First-principles data

[DFT-r2SCAN] Na2LiScCl6 (Fm-3m): formation energy = -2.12 eV/atom